Simulation summary

- Nb5W3 [P4/mmm]: r2SCAN, for the best-conducting or the mean polarisation (remark: above a zero of ε1 at 3.74 eV that is too damped to count) lowest plasmon energy (best-conducting or mean polarization) 14.17 eV
- Mg₂GeSiN₄ [I4̄2m, No. 121]: Boltzmann equation in r2SCAN ratio of maximum to minimum directional lattice thermal conductivity at 300 K from the Boltzmann transport equation with the r2SCAN functional 1.25, smallest principal value of the lattice thermal conductivity tensor at 300 K from the Boltzmann transport equation with r²SCAN 68.28 W/m-K, mean relative phonon linewidth at 300 K (r2SCAN) 0.3 %, κl,avg (300 K, phonon BTE, r2SCAN) 79.43 W/m-K
- Al₃Y₄Li [Im3̄m, No. 229]: DFT (r2SCAN) mean atomic volume 23.8 Å3/atom
- TiLi₁₁Sb₅ [Cm, No. 8]: DFT (r2SCAN) ε∞ 10.42, frequency of the lowest Γ-point optical mode 62 cm^-1, max. Gamma-point phonon frequency (incl. LO/TO splitting) 418 cm^-1, mean polar phonon frequency 146 cm^-1
- ilmenite-type lithium niobate: DD-RSH-CAM with spin-orbit coupling computed DD-RSH-CAM Eg(min. direct) − Eg(fundamental) 0.00 eV
- chalcopyrite copper gallium telluride, temperature: 600, carriers: electrons, doping: 19: DFT (r2SCAN) effective polar-optical-phonon (POP) energy 25 meV, longitudinal elastic constant cl (input to AMSET) 92 GPa
- Mo3Al2GeSi3 [I4mm]: r2SCAN+rVV10 modulus of rigidity 129 GPa, Young's modulus (Y) 317 GPa
- NbSi [Pnma, No. 62]: DFT (r2SCAN) mean atomic volume 15.4 Å3/atom